{"formula": "Ti12In3Bi", "sg": "Pmmm", "xc": "r2SCAN", "DOS(E_F) (with SOC) [per eV per atom]": 0.78}